DFT results

With optB86b-vdW on r²SCAN geometries, we obtain for solute Mo atoms in NiAl (space group Pm-3m) (rich limits from the elemental reference phases or the onset of spontaneous vacancy formation, neglecting secondary compound phases) (remark: the same calculation in r2SCAN missed its lab check; this route is in doubt) an equilibrium activation energy for diffusion by the Ni vacancy mechanism, relative to its most stable site (Ni-rich limit) of 4.39 eV and an Al-rich equilibrium activation enthalpy of diffusion via V_Ni, with its most stable site as the zero of energy of 2.40 eV. With optB86b-vdW on r²SCAN geometries, we obtain for solute Y atoms in NiSi (space group Pnma) (rich limits from the elemental reference phases or the onset of spontaneous vacancy formation, neglecting secondary compound phases) (remark: the same calculation in r2SCAN missed its lab check; this route is in doubt) an equilibrium activation energy for diffusion by the Ni vacancy mechanism, relative to its most stable site (Ni-rich limit) of 5.78 eV and a Si-rich equilibrium activation enthalpy of diffusion via V_Ni, with its most stable site as the zero of energy of 2.84 eV.